First-principles data

With HSE06 hybrid DFT, we obtain for AgAl5S8 in P4332 a calculated direct gap E_g^dir of 2.21 eV, a bandgap calculated with spin–orbit coupling (SOC) of 2.20 eV, a density ρ of 3.22 g cm⁻³ and a signed distance to the hull of all other phases (positive above) of 78 meV atom⁻¹. In experiments on Ag0.5Al2.5S4 (alloy, spinel, Fd-3m), the density is 3.26 g/cm³ (X-ray density).
Calculations on V2CrGaO6 in No. 146 with HSE06 hybrid DFT yield a calculated direct gap E_g^dir of 3.03 eV, a density ρ of 5.38 g cm⁻³ and a signed distance to the hull of all other phases (positive above) of 29 meV atom⁻¹.